r²SCAN predicts that the recoil ejection of H from the surface of H-passivated 2×1 Si(100) surface with each dimer atom capped by a single H (kick 25° from the outward normal at a random open azimuth to the H atom, which has 1 H-Si bond to the surface and is outermost, 1.18 nm² cell at 0 K) (remark: this method missed its lab check on differences between elements' cohesive energies) has an energy cost of removing a neutral hydrogen atom with all atomic positions fixed of 3.51 eV.